rev-vdW-DF2 run on Si* on Mo(110) with 16.9 pre-adsorbed Si* per nm², 1.12 nm² cell (remark: this method missed its lab check on clean surfaces) finished: formation energy ΔEf with respect to gaseous SiH4 and H2 = 0.11 eV, change in adsorption energy relative to the clean surface (positive = weaker binding) = 1.27 eV
r2SCAN+rVV10 run on Si(111), each top Si atom capped by one Cl, after adsorption of 3.5 Cl nm⁻², removal of one surface atom as SiCl2(g), 1.15 nm² cell (remark: not checked against measurements; a rebuilt layer, which a real surface needn't reach; an upper bound) finished: removal energy at the easiest site found, with any ligands taken from the surface = 1.83 eV
RPBE//rev-vdW-DF2 run on reaction H2* + O* → OH* + H* on Ru/Si-terminated CsCl-type RuSi(110) finished: transition-state energy relative to the separately adsorbed reactants = 0.73 eV
rev-vdW-DF2 run on substitutional Ag at the Mo site 0.6 Å below the Si-terminated Mo3Si(110) surface (remark: this method missed its lab check on pure metals) finished: substitution energy of Ag for Mo relative to bulk Ag and bulk Mo = 0.77 eV, impurity segregation energy, E(this site) − E(same site type 4.1 Å deep) = -1.96 eV
r2SCAN run on Ga2O3 (C2/m), β-gallia-type structure, axes b < c < a, β = 104°, in tension along [010], other stresses relaxed (remark: past the first instability in r2SCAN) finished: ΔV/V0 at 10% tensile strain = 4.3 %, ΔV/V0 at 12.5% tensile strain = 5.3 %, ΔV/V0 at 15% tensile strain = 6.3 %, ΔV/V0 at 17.5% tensile strain = 7.2 %, ΔV/V0 at 18.8% tensile strain = 7.6 %, ΔV/V0 at 20% tensile strain = 7.8 %
r2SCAN+rVV10//rev-vdW-DF2 run on formation of SiHI* and an adsorbed hydrogen atom from SiH2I* on silicon-terminated C49-type TiSi2(021) (Miller indices for a < c < b) (remark: the same calculation in rev-vdW-DF2 missed its lab check) finished: activation energy from the adsorbed reactant = 0.42 eV
PBEsol run on anatase TiO2 supercell of 8 formula units with 1 Ca substituting for Ti and 2 F for O, lowest arrangement found, stress-free, space group P-42m, the ideal anatase cell's axes a ≤ b, single domain at 0 K and fixed strain (remark: the same calculation in r2SCAN+rVV10 missed its lab check) finished: secant permittivity along b between ±1 MV/cm = 46.4, induced polarisation along the b axis at 1 MV/cm = 4.02 μC/cm², stored energy density ∫E dP from 0 to 1 MV/cm along b = 2.01 J/cm³
RPBE//rev-vdW-DF2 run on reaction Ir(EtCp)(CO)2* + O* → Ir(EtCp)(CO)* + CO2* on Ir(111) (remark: only an estimate, as no saddle converged) finished: transition-state energy relative to the separately adsorbed reactants = 0.20 eV
ωB97M-V//ωB97X-D3(BJ) run on the gas-phase dissociative electron attachment e⁻ + MgH(OMe) → MgH⁻ + OCH3 (remark: not checked against measurements) finished: thermochemical threshold at 0 K = 3.32 eV
PBEsol ΔSCF on HSE06 geometries run on Al2O3 film on the As-terminated In0.5Ga0.5As(001) substrate, O atom (bonded to 3 Al at 1.76 to 1.88 Å; 4.9 Å into the amorphous Al2O3 from the interface) in a stack (remark: atoms' shifts narrowly missed their lab check; one small model of the interface; the alloy is an ordered stand-in) finished: oxygen 1s binding energy minus its average over the interior of the amorphous Al2O3 layer = -0.57 eV, O 1s binding-energy shift in the initial-state approximation, referenced to the mean line inside the amorphous Al2O3 layer = -0.54 eV, final-state (relaxation) component of the O 1s chemical shift referenced to the mean peak position inside the amorphous Al2O3 = -0.03 eV
ωB97M-V/SMD//B3LYP-D4 with 12 explicit outer waters and a learned potential's vibrations run on aqueous conversion of [Fe(H2NSO3)(H2O)5]²⁺ (octahedral, sextet, ligand bound by 1 sulfuryl O) to [Fe(H3NSO3)(OH)(H2O)4]²⁺ (octahedral, sextet, ligand bound by 1 sulfuryl O, protonated at amide N), balanced by liquid water; ligand, in any protonation state: sulfamate (remark: not checked against measurements; unsure by about 10 kJ/mol) finished: ΔG°(25 °C) = 33.0 kJ mol⁻¹
r2SCAN+rVV10 run on clean (111) surface of germanium in its 2×2 adatom reconstruction, reaction AsH3(g) → AsH2* + H* (dissociative adsorption; AsH2 goes to the Ge adatom and H to the Ge rest atom) at an adatom and the nearest rest atom (bare Ge and bare Ge), 1.66 nm² cell (remark: this method missed its lab check on barriers) finished: transition-state energy relative to the adsorbed state = 0.35 eV, apparent activation energy (TS relative to the separated reactants) = 0.06 eV, reverse activation energy = 1.20 eV, Ea,overall (largest energy increase from any state to a later one) = 0.35 eV
ωB97X-D3(BJ) run on gaseous In(MeCp)⁻, doublet, anion of: (methylcyclopentadienyl)indium (remark: more diffuse functions might bind the anion more; the ion is at best metastable) finished: length of the shortest bond between central In and ligand C = 2.840 Å, longest centre–ligand distance r_max(In–C) = 3.031 Å
r2SCAN run on wurtzite Al0.67Sc0.33N with Zn on 8.33% of the cation sites and O on 8.33% of the anion sites, stress-free, one quasi-random Al28Sc16Zn4N44O4 cell (remark: the same calculation in r2SCAN+rVV10 missed its lab check) finished: ordinary component of the high-frequency dielectric tensor, E ⊥ c = 4.96, electronic dielectric constant along [0001] = 5.23
scalar-relativistic r2SCAN run on an isolated pair of neutral Ge and Se atoms, lowest electronic state found, the interaction energy over the bare nuclei's repulsion (remark: not checked against measurements) finished: screening function φ(1.2 Å) = 0.00346, screening function φ(1.3 Å) = 0.00228, screening function φ(1.4 Å) = 0.00140, screening function φ(1.5 Å) = 0.000742, screening function φ(1.6 Å) = 0.000254, screening function φ(1.8 Å) = -0.000352
r2SCAN+rVV10 run on bare (0001) surface of β-Si3N4, band of the rock of CH3 bonded to N (mixed with the rock of CH3 bonded to C; twist of CH2 bonded to C and N; the highest in wavenumber of 3 such; one mode per cell) at the reacting site after the step Hf(NEtMe)4 → Hf(NEtMe)3* + NEtMe*, 1.5 nm² cell (remark: the product may have lower forms) finished: band composition (share of the assigned motion) = 27 %
r2SCAN-D4//ωB97X-D3(BJ) run on the reactant complex of the gas-phase ligand exchange Ru(C2H5)Cp(CO)2 + AlI3 → RuCpI(CO)2 + Al(C2H5)I2, singlet (remark: not checked against measurements) finished: H(298 K) − ΣH(free reactants, 298 K) = -62.7 kJ mol⁻¹
r2SCAN run on amorphous InGaZnO_x (In/Ga/Zn molar ratio 4/1/1), In atom (bonded to 5 O; 3.82 Å from the defect) at an O vacancy (charge 0; the missing O was bonded to 4 In; nearest metals In at 1.7 Å, In at 1.9 Å, In at 2.4 Å, In at 2.7 Å and In at 3.5 Å) (remark: such values missed their lab check, which had only other elements; a learned potential made the glass) finished: quadrupole coupling constant C_Q of ¹¹⁵In = -119 MHz, electric-field-gradient (EFG) asymmetry η = 0.88
HSE06 on r2SCAN geometries run on amorphous InGaZnO4 with a low mass density of 5.53 g cm⁻³, Zn atom (neighbours O at 1.93, 1.96, 1.99 and 2.11 Å; H at 1.72 Å; nearest metal Ga at 2.67 Å; 1.72 Å from the defect) at interstitial H (charge 0; as H on metal; nearest metals Zn at 1.7 Å, Zn at 1.7 Å, Ga at 3.0 Å, Zn at 3.3 Å and In at 3.4 Å) (remark: a learned potential made the glass; the structure isn't a minimum in HSE06; this form is never the stable one in HSE06) finished: site-projected s spin magnetisation (PAW sphere) = -0.011 electrons, p-orbital spin population in the atom's PAW sphere = 0.004 electrons, d-projected spin population within the atomic PAW sphere = 0.071 electrons
r2SCAN run on C-type Sc2O3, substitutional antimony on the scandium site, on the 8a site with 6 O neighbours at a mean 2.12 Å finished: Q_Bader(Sb), q = +2 = 3.09 e, Q_Bader(Sb), q = 0 = 1.99 e
PBEsol run on θ-CuAl2 (I4/mcm), Ta on Cu's site (remark: not checked against measurements) finished: ΔE^f (hydrostatic, ΔV/V0 = -1.5%) = 148 meV, ΔE^f (hydrostatic, ΔV/V0 = +1.5%) = -141 meV, change in defect formation energy at -2% biaxial strain in the (001) plane = 264 meV, change in defect formation energy at +2% biaxial strain in the (001) plane = -223 meV, change in defect formation energy at -1% strain under uniaxial stress along [100] = 38 meV, change in defect formation energy at +1% strain under uniaxial stress along [100] = -36 meV
HISS run on Cl on S's site with added H near the interface of amorphous HfO2 on monolayer MoS2, 1.3 Å into the monolayer MoS2 from interface 1 (remark: one site in one model; the same calculation in HSE06 missed its lab check) finished: trap energy above the valence band of 1L MoS2, +2/+1 transition = 1.41 eV, trap energy above the valence band of 1L MoS2, +1/0 transition = 1.79 eV
B3LYP-D4/C-PCM run on second transition state in the aqueous cleavage of the Ti-N bond of Ti(OH)3-NH2 (a cluster model of the oxidised surface of a nitride of Ti) by H2O2 (keeping its O-O bond), 3 further explicit waters, etchant at 1 mol/L, a path on which the metal first binds the new group; at this point: H transfer finished: Ti–N_LG distance (LG: leaving group) = 2.225 Å, imag. freq. (abs. value) = 102 1/cm
r2SCAN+rVV10 run on HCl/GaN(10-10) (4.1 molecules nm⁻² adsorbed on the clean surface), 0.99 nm² cell finished: Ev of the slab's upper half relative to E_vac = -7.29 eV, CBM of the slab's upper half vs. vacuum = -4.15 eV